DFT results

Compound, Space group, Case, Method, Remark, Result
Fe3(AsO4)2(O2)4, P-1, -, r2SCAN+U, -, modulus of rigidity (G) 25.6 GPa; modulus of elasticity in tension 63.7 GPa; Poisson's coefficient ν 0.24; mass density 3.69 g/cm3; K 36.0 GPa; universal anisotropy factor AU 1.6
Ca2EuBi2, P-3m1, -, r2SCAN + SOC, -, Eu orbital magnetic moment (spin quantization axis along c) -0.037 Bohr magnetons; Bi orbital magnetic moment (spin quantization axis along c) 0.006 Bohr magnetons; m_orb(Bi) for M ∥ a 0.006 Bohr magnetons
monoclinic Y2MoO6, -, n-type conduction, HSE06 + SOC, "The electrons are so heavy that they may hop rather than move in bands, which the calculation assumes", largest ratio of power factor to scattering time at 900 K 6.5 ×10¹⁰ W/(m K² s)
Co2NiPd6, C2/m, -, r2SCAN + SOC, -, Co orbital moment for magnetization along [−0.19 0 1] 0.079 Bohr magnetons; Ni orbital moment for magnetization along [−0.19 0 1] 0.064 Bohr magnetons